Within r²SCAN+U, Cu3FeRh4O9 in P-6m2 (remark: the magnetic order is undecided) is found to have a maximum on-site magnetic moment of 3.71 μB and a magnetic polarization J of 0.10 T.

full-Heusler Mn2TiAl was studied in r2SCAN, where its maximum on-site magnetic moment equals 2.98 μB, its magnetic polarization J equals 0.89 T and its magnitude of the spin polarisation of the Fermi-level density of states equals 25 %.

Cu3NiO6 in R-3 was studied in r²SCAN+U, where its maximum on-site magnetic moment equals 0.85 μB, its magnetic polarization J equals 0.00 T, its magnitude of the spin polarisation of the Fermi-level density of states equals 0.00 % and its min(E_non-FM) − EFM equals -117 meV per magnetic atom.

Al2Hf3N5 in P63/mmc was studied in r2SCAN, where its maximum on-site magnetic moment equals 0.08 μB, its magnetic polarization J equals 0.05 T and its magnitude of the spin polarisation of the Fermi-level density of states equals 2 %.

Within r²SCAN+rVV10, Gd2SnO4 in P2_1/m is found to have a maximum on-site magnetic moment of 6.85 μB, a magnetic polarization J of 0.00 T and a min(E_non-FM) − EFM of -4 meV per magnetic atom.

Within r2SCAN, V3MnGa2N2 in P6_3/mmc is found to have a maximum on-site magnetic moment of 2.92 μB, a magnetic polarization J of 0.14 T, a magnitude of the spin polarisation of the Fermi-level density of states of 40 % and a min(E_non-FM) − EFM of 12 meV per magnetic atom.

SrCu2O3 in I4_1/amd was studied in r2SCAN, where its maximum on-site magnetic moment equals 0.58 μB, its magnetic polarization J equals 0.00 T and its min(E_non-FM) − EFM equals -41 meV per magnetic atom.

KLaReTcO6 in P-6m2 was studied in HSE06, where its maximum on-site magnetic moment equals 1.23 μB, its magnetic polarization J equals 0.00 T and its min(E_non-FM) − EFM equals -261 meV per magnetic atom.

Mg2Fe2Re2O9 in P-3c1 was studied in r2SCAN, where its maximum on-site magnetic moment equals 3.68 μB, its magnetic polarization J equals 0.00 T and its min(E_non-FM) − EFM equals -40 meV per magnetic atom.

Within r²SCAN+rVV10, CrP2N5 in Imm2 is found to have a maximum on-site magnetic moment of 0.87 μB, a magnetic polarization J of 0.00 T and a min(E_non-FM) − EFM of -114 meV per magnetic atom.

Within r2SCAN, V4Zn2N in Fd-3m (remark: the magnetic order is undecided) is found to have a maximum on-site magnetic moment of 0.94 μB, a magnetic polarization J of 0.08 T, a magnitude of the spin polarisation of the Fermi-level density of states of 8 % and a min(E_non-FM) − EFM of 0.8 meV per magnetic atom.

NaCa6Mn7Te14 in P-3 was studied in r2SCAN (remark: the magnetic order is undecided), where its maximum on-site magnetic moment equals 4.49 μB, its magnetic polarization J equals 0.50 T, its magnitude of the spin polarisation of the Fermi-level density of states equals 100 % and its min(E_non-FM) − EFM equals -1 meV per magnetic atom.

Cu2FeF6 in P2_1/c was studied in r²SCAN+U, where its maximum on-site magnetic moment equals 3.50 μB and its min(E_non-FM) − EFM equals -8 meV per magnetic atom.

LiMgMn2Ge2 in P4mm was studied in r2SCAN, where its maximum on-site magnetic moment equals 3.54 μB, its magnetic polarization J equals 0.00 T, its magnitude of the spin polarisation of the Fermi-level density of states equals 0.00 % and its min(E_non-FM) − EFM equals -142 meV per magnetic atom.

Within r2SCAN, Ni2AlZr2N5 in Pc is found to have a maximum on-site magnetic moment of 1.47 μB, a magnetic polarization J of 0.11 T and a min(E_non-FM) − EFM of -164 meV per magnetic atom.

Within r²SCAN+U, NiIr2O5 in Cm (remark: the magnetic order is undecided) is found to have a maximum on-site magnetic moment of 1.62 μB, a magnetic polarization J of 0.00 T, a magnitude of the spin polarisation of the Fermi-level density of states of 0.00 % and a min(E_non-FM) − EFM of -3 meV per magnetic atom.